Task: estimate the r2SCAN on r2SCAN+rVV10 geometries result for a surface O atom (bonded to Ga, and to Al of the adsorbate; 0.4 Å below the adsorbate-free surface's top heavy atom) beside the adsorbed product of the step AlMe2* → AlMe* + Me* (earlier: AlMe3 monomer dissociates at its bond to Me) on clean surface of InGaZnO₄ in the amorphous phase (θ = 0.86 nm⁻²) (remark: one small patch, and a learned potential made the glass; the product may have lower forms).
Answer: Bader charge of O (ground state) -1.46 e and Bader charge of O (with the core hole, counting its charge) -0.82 e

Q: What does r2SCAN on r2SCAN+rVV10 geometries give for a surface O atom (bonded to H and Si, and to Nb of the adsorbate; donating an H bond to O; 0.2 Å below the adsorbate-free surface's top heavy atom) beside intact adsorbed NbCl5 on α-cristobalite SiO₂(101) with 4.9 Q³ silanols/nm² (θ = 0.61 nm⁻²)?
A: The Bader charge of O (ground state) is -1.49 e and the Bader charge of O (with the core hole, counting its charge) is -0.93 e.

Task: estimate the r2SCAN on r2SCAN+rVV10 geometries result for a surface O atom (bonded to 5 Al; 2.1 Å below the adsorbate-free surface's top heavy atom) beside reacted SiH2Cl2 (split into SiH2 (on O) and 2 × Cl (on Al)) on clean α-Al₂O₃(0001) slab (θ = 0.73 nm⁻²) (remark: other products may be lower).
Answer: Bader charge of O (ground state) -1.70 e and Bader charge of O (with the core hole, counting its charge) -0.99 e

Q: What does r2SCAN on r2SCAN+rVV10 geometries give for a surface O atom (bonded to H and Hf, and to Si of the adsorbate; 0.6 Å above the adsorbate-free surface's top heavy atom) beside reacted SiMe3Cl (split into C3H9Si (on O) and Cl (on Hf)) on (-111)-oriented monoclinic HfO₂ after surface hydroxylation (2.3 × 10¹⁴ terminal and 2.3 × 10¹⁴ bridging OH groups/cm²) (θ = 0.76 nm⁻²) (remark: other products may be lower)?
A: The Bader charge of O (ground state) is -1.45 e and the Bader charge of O (with the core hole, counting its charge) is -0.91 e.

Task: estimate the r²SCAN result for the magnesium–vacancy complex (Mg_Ti–V_O) in anatase TiO₂ (space group I4₁/amd) (in the q = 0 charge state).
Answer: Bader charge of O (mean over 2 atoms 1.9 Å from the defect's centre) -1.21 e, Bader charge of O (mean over 2 atoms 2.4 Å from the defect's centre) -1.19 e, Bader charge of Ti (mean over 2 atoms 2.6 Å from the defect's centre) 2.24 e, Bader charge of O (one atom 3.1 Å from the defect's centre) -1.20 e, Bader charge of O (mean over 4 atoms 3.2 Å from the defect's centre) -1.19 e and Bader charge of Ti (mean over 2 atoms 3.8 Å from the defect's centre) 2.32 e

Task: estimate the r2SCAN on r2SCAN+rVV10 geometries result for an O atom (in C8H10O2Ru; bonded to C, and to Ru of the surface; one of 2 alike) of the adsorbed product of the step Ru(dmbd)(CO)3 → Ru(dmbd)(CO)2* + CO* (dmbd = 2,3-dimethylbutadiene) on Ru(0001), with a quarter layer of O in hcp hollows (2×2) (coverage 0.99 per nm²) (remark: the product may have lower forms).
Answer: Bader charge of O (ground state) -1.11 e, Bader charge of O (with the core hole, counting its charge) -0.74 e, adsorbate's gain of Bader electrons with the core hole (which overstates the charge transfer) 0.87 and range of the initial-state O 1s shifts over the like atoms (highest less lowest) 0.05 eV

Task: estimate the r2SCAN on r2SCAN+rVV10 geometries result for an O atom (in Cl3MoO; bonded to Mo) of the adsorbed product of the step MoOCl4 → MoOCl3* + Cl* on pristine Mo(110) (θ = 0.89 nm⁻²) (remark: the product may have lower forms).
Answer: Bader charge of O (ground state) -0.80 e, Bader charge of O (with the core hole, counting its charge) -0.61 e and adsorbate's gain of Bader electrons with the core hole (which overstates the charge transfer) 0.98

Task: estimate the r2SCAN on r2SCAN+rVV10 geometries result for an O atom (in C2H5O2; bonded to C, and to Si of the surface) of reacted acetic acid (turned into C2H5O2 (with H from the slab, on Si)) on Si(111), with one H on each top Si atom (coverage 0.87 per nm²) (remark: other products may be lower).
Answer: Bader charge of O (ground state) -1.40 e, Bader charge of O (with the core hole, counting its charge) -0.82 e and adsorbate's gain of Bader electrons with the core hole (which overstates the charge transfer) 0.21

Task: estimate the r2SCAN on r2SCAN+rVV10 geometries result for a surface O atom (bonded to 4 Zr; 2.5 Å below the surface's top heavy atom; one of 8 alike) of fluorinated (001)-oriented m-ZrO₂ slab with 7.5 bridge-bonded F atoms per nm².
Answer: Bader charge of O (ground state) -1.35 e, Bader charge of O (with the core hole, counting its charge) -0.84 e and range of the initial-state O 1s shifts over the like atoms (highest less lowest) 0.16 eV

Q: What does r²SCAN give for interstitial H in HfZrO4 (space group Pc) (polar orthorhombic phase, Hf and Zr in alternate (001) planes, charge +1)?
A: The Bader charge of O (one atom 3.7 Å from the defect's centre) is -1.34 e, the Bader charge of O (one atom 4.0 Å from the defect's centre) is -1.34 e, the Bader charge of O (mean over 2 atoms 4.2 Å from the defect's centre) is -1.33 e, the Bader charge of Zr (one atom 4.3 Å from the defect's centre) is 2.67 e and the Bader charge of O (one atom 4.5 Å from the defect's centre) is -1.33 e.

Task: estimate the r²SCAN result for the oxygen–phosphorus complex (O_Se–P_Se) in 2H-WSe₂ (2H polytype, at the measured lattice, charge -1, atom: O with 3 W at 2.07 to 2.08 Å, part of the defect).
Answer: Bader charge of O (ground state) -1.10 e

Task: estimate the r²SCAN result for Ti on Mg's site in MgO (space group Fm-3m) (charge +2).
Answer: Bader charge of O (mean over 6 atoms 2.0 Å from the defect's centre) -1.52 e and Bader charge of Mg (mean over 9 atoms 3.0 Å from the defect's centre) 1.67 e